Task: estimate the LDA result for the neutral Ge vacancy (site 2 of 5) in monoclinic titanium gallium germanide Ti₄GaGe₇ in C2 (48-atom simulation cell, with respect to the elemental phases) (remark: doubtful: it includes the strain energy of another functional's geometry).
Answer: formation enthalpy 1.35 eV

Q: What does LDA+U give for NaCl-type cupric oxide?
A: The DOS near E_F (about ±0.4 eV) is 0.672 states/eV per atom.

Q: What does PET-OMAD-S (machine-learned potential) give for the (100) facet of tetragonal Li-Ba-Bi compound LiBaBi in P4/nmm (slab thickness = 14.9 Å)?
A: The surface energy σ is 0.58 J m⁻².

Q: What does r2SCAN give for tetragonal Pt-Pd-Zn compound Pt₂PdZn₄ in I4/mmm?
A: The a is 6.171 Å and the lattice parameter c is 5.679 Å.

Task: estimate the PBEsol result for Zn replacing In in hexagonal Ti-Mn-In compound Ti₆MnIn₂ in P6̄2m (1 of 6 replaced).
Answer: DOS near E_F (about ±0.4 eV) 1.181 states/eV per atom

Task: estimate the r2SCAN result for a neutral Y-on-Au antisite (next to 6 Au and 8 Y) in Y4Au5In in P4/mmm (40-atom cell).
Answer: mean outward displacement of first-shell atoms from the defect site 0.043 Å and largest displacement magnitude among host-lattice atoms 0.392 Å

Q: What does HSEsol give for Ti4AlC2O in Amm2?
A: The DOS near E_F (about ±0.4 eV) is 0.274 states/eV per atom.

Q: What does r2SCAN give for the (101) facet of tetragonal vanadium molybdenum germanide VMo₄Ge₃ in I4/mcm (slab thickness = 4.3 Å)?
A: The average nearest-neighbor distance is 2.514 Å, the z_max − z_min of the slab's atomic positions is 3.017 Å and the minimum interatomic distance is 2.382 Å.

Q: What does HSE12 give for the (010) facet of monoclinic La-In-Ga compound La₃In₂Ga₂ in C2/m (slab thickness = 8.3 Å) (remark: doubtful: it includes the strain energy of another functional's geometry)?
A: The surface energy σ is 0.98 J m⁻².

Q: What does HSE06 give for the (100) surface of ScPd7As2 in I4/mmm (6.0 Å film)?
A: The DOS near E_F (about ±0.2 eV) is 0.262 states/eV per atom.

Q: What does PBEsol give for the (112̄0) facet of rhombohedral strontium nickel germanide SrNi₂Ge in R3̄m (slab thickness = 8.2 Å)?
A: The surface energy σ is 1.30 J m⁻².

Q: What does rev-vdW-DF2 give for a 2D form of rhombohedral InSbGeTe₄ in R3m (2 layers thick) (remark: doubtful: the gap is so narrow that the bands may be crossed or inverted)?
A: The calculated direct band gap is 0.391 eV.

Task: estimate the r2SCAN result for the (11-20) surface of PtPdNi2 in R3m (8.0 Å film).
Answer: calculated energy gap 0.00 eV

Q: What does r²SCAN+D3(BJ) give for Bi substituting for Te (site 2 of 2) in Mo2SSe2Te in Cm (1 in 4)?
A: The calculated widest DOS gap near the Fermi level E_F is 0.694 eV and the calculated E_gap (HOMO-LUMO) is 0.000 eV.

Task: estimate the HSE06@PBE result for a 2D form of 2H-tin disulfide in P3̄m1 (5 layers thick).
Answer: ionization energy 7.30 eV
When SnS2 (P-3m1) is measured, the ionisation energy is 6.44 eV (single crystal, 300 K, slight surface contamination, possible band bending, XPS).

Task: estimate the HSE06 result for the (110) facet of triclinic LiC₂HO₂ in P1̄ (slab thickness = 8.9 Å).
Answer: calculated energy gap 4.61 eV